Compound  Case  Theory  Remark  Result
amorphous SiO2 with 4.1×10¹⁴ OH/cm²  reaction Mo(MeCp)(CO)2(NO) → Mo(MeCp)(CO)(NO)* + CO (Mo(MeCp)(CO)2(NO) = dicarbonyl(methylcyclopentadienyl)(nitrosyl)molybdenum) at a full inhibitor layer of (dimethylamino)trimethylsilane (bound by SiMe3(NMe2) + H* → SiC3H9* + C2H7N; 2.8 per nm²), 1.45 nm² cell  r²SCAN+rVV10  one patch of a glass that a learned potential made; the slab has a lower form  Bader charge of the reacting O atom at the transition state -1.67 e; Bader charge of the reacting Mo atom at the transition state 1.50 e; Bader charge of the reacting C atom at the transition state 1.16 e
amorphous HfO2 with 6.7×10¹⁴ OH/cm²  reaction Hf(NMe2)4 → HfC8H24N4(H)* (in which the surface's O-H bond parts, with what it took from the surface in brackets; Hf(NMe2)4 = tetrakis(dimethylamido)hafnium) at a full inhibitor layer of dichlorodimethylsilane (bound by SiMe2Cl2 + H* → SiC2H6Cl* + HCl; 3.3 per nm²), less one molecule per cell,, 1.19 nm² cell  r²SCAN+rVV10  one patch of a glass that a learned potential made  Bader charge of the reacting O atom at the transition state -1.32 e; Bader charge of the reacting H atom at the transition state 0.57 e; Bader charge of the reacting N atom at the transition state -1.17 e